L21 NbCo2Al(110) slab, slab thickness = 8.3 Å / LDA (remark: doubtful: it includes the strain energy of another functional's geometry) / surface energy σ 2.28 J/m^2
Y1 Zn3(001) slab in Pnma, no. 62, slab thickness = 9.9 Å / LDA (remark: doubtful: it includes the strain energy of another functional's geometry) / surface energy σ 1.39 J/m^2
Cd2 S3 Se2 Zn3(11-20) slab in R3m, no. 160, slab thickness = 6.0 Å / PET-OMat-S+D3(BJ) (machine-learned potential) / surface energy σ 0.53 J/m^2
C1 Nb1 Ta1(11-20) slab in P3m1, no. 156, slab thickness = 6.2 Å / PBEsol / surface energy σ 3.64 J/m^2
inverse trirutile Cr2WO6(100) slab in P42/mnm, no. 136, slab thickness = 6.8 Å / r2SCAN (remark: not the ground state) / surface energy σ 1.49 J/m^2
In3 Te1(001) slab in Pnma, no. 62, slab thickness = 12.9 Å / LDA (remark: doubtful: it includes the strain energy of another functional's geometry) / surface energy σ 0.37 J/m^2
BeCd2SeTe2 in I-4m2, (100) surface, 6.4 Å film / r2SCAN / surface energy σ 0.35 J/m^2
Al1 Ba1 Pd1 Sr1(11-20) slab in R3m, no. 160, slab thickness = 11.0 Å / HSE03 (remark: doubtful: it includes the strain energy of another functional's geometry) / surface energy σ 0.53 J/m^2
Ga5N2P2As in Imm2, (100) surface, 3.6 Å film / r2SCAN / surface energy σ 0.64 J/m^2
Cu8 Se1(100) slab in I4/mmm, no. 139, slab thickness = 11.7 Å / optPBE-vdW (remark: doubtful: it includes the strain energy of another functional's geometry) / surface energy σ 0.93 J/m^2
Ag1 Au1 Ca1 Sr1(110) slab in F-43m, no. 216, slab thickness = 10.5 Å / PBEsol / surface energy σ 0.57 J/m^2
Al3 Cu1 Ru2(001) slab in Pmma, no. 51, slab thickness = 12.6 Å / HSE12s (remark: doubtful: it includes the strain energy of another functional's geometry) / surface energy σ 1.42 J/m^2
ScHf2N3 in P-3m1, (10-10) surface, 11.0 Å film / mBEEF (remark: doubtful: it includes the strain energy of another functional's geometry) / surface energy σ 2.82 J/m^2
SnTe2 in P-3m1, (0001) surface, 17.1 Å film / HISS (remark: doubtful: it includes the strain energy of another functional's geometry) / surface energy σ 0.02 J/m^2
Mo4 Ta2 Ti1 W2(100) slab in C2/m, no. 12, slab thickness = 19.2 Å / HISS (remark: doubtful: it includes the strain energy of another functional's geometry) / surface energy σ 3.56 J/m^2
Al4 Cu1 Pt1(100) slab in C2/m, no. 12, slab thickness = 13.4 Å / PBEsol / surface energy σ 1.37 J/m^2